Simulation summary

Compound	Symmetry	System	Theory	Remark	²⁷Al Fermi contact coupling A<sub>iso</sub> [MHz]	Axial hyperfine coupling constant b of ²⁷Al with A∥ = a + 2b [MHz]
α-Al<sub>2</sub>O<sub>3</sub>	-	aluminum monovacancy neighboring nitrogen on the oxygen site, charge -1, spin 1/2, about C1 symmetry, nucleus: Al with 5 O at 1.76 to 2.10 Å and 1 N at 2.01 Å, 2.01 Å from the atom with the most spin	DD-PBE0 on HSE06 geometries	the isotropic part lacks core polarization	-21.1	0.78
wurtzite AlN	#186	nitrogen antisite on the aluminum site, charge -3, spin 1/2, about C1 symmetry, nucleus: Al with 4 N at 1.81 to 1.90 Å, 2.33 Å from the atom with the most spin	DFT-HSE06	the isotropic part lacks core polarization	4.73	2.13